First-principles data

Crystal	Symmetry	Case	Method	Result
ordered Mg0.5Zn0.5Se (100) surface	Pmn2_1	10.2 Å thin film	HSE06	calculated band gap 3.2 eV
NaCdVO4	Cmcm	S_O defect (2-fold site), substituted fraction x = 1/16	HSE06	cell parameter a 6.014 Å; b 9.258 Å; unit-cell parameter c 7.072 Å; mean shortest interatomic distance from the doping site 2.193 Å; volumetric strain based on volume per atom 4.529 %
La2YScO6	R3	-	HSE06	G_H 51.54 GPa; E_VRH 137.0 GPa; mixing energy relative to LaYO3 and LaScO3 in the R-3 structure 6.431 meV atom⁻¹; Hill-averaged Poisson ratio 0.329; v_L (polycrystal) 6.019 km/s; polycrystalline transverse sound velocity 3.039 km/s
Au4Ag7Sb	C2/m	neutral N interstitial, 36-atom cell	r2SCAN	largest host-atom relaxation distance 0.421 Å